Computed values

compound  symmetry  system  theory  remark  result
Pd5Cu2  C2/m  -  DFT-PBE  -  volume 14 Å³ per atom
trigonal ordered GaTe0.5Se0.5  No. 164  2D form, 2 monolayers  DFT-HSE06  -  electron affinity 4.0 eV
CuPt-ordered In2AsSb  R3m  (11-20) surface, 8.9 Å film  DFT-PBE  -  surface energy 0.4 J/m²
HfTiSi4  Amm2  (010) surface, 7.2 Å film  vdW-DF-C09  doubtful: it includes the strain energy of another functional's geometry  surface energy 2.4 J/m²